| Formula | Space group | Case | Theory | Remark | Result |
|---|---|---|---|---|---|
| GeSi5 | R3 | neutral Si vacancy (site 5 of 6), 48-atom cell | LDA | - | net spin magnetization integrated over the cell 0.000 Bohr magnetons; maximum site-projected spin moment 0.000 Bohr magnetons |
| Sr2CuF6 | Cmce | neutral F vacancy (3-fold site), 36-atom cell | r²SCAN | - | net spin magnetization integrated over the cell 3.001 Bohr magnetons; maximum site-projected spin moment 0.717 Bohr magnetons |
| C15 UIr2 | - | La_U center, 1 out of 8 | PBEsol | doubtful | net spin magnetization integrated over the cell 8.143 Bohr magnetons |
| antiferrodistortive SrTiO3 | - | Re_Sr center, 1 out of 8 | PBEsol+SOC | doubtful: the moment doesn't fit the electron count, so bands are partly filled on this k-mesh | net spin magnetization integrated over the cell 2.449 Bohr magnetons; maximum site-projected spin moment 1.687 Bohr magnetons; maximum absolute local orbital moment 0.663 Bohr magnetons |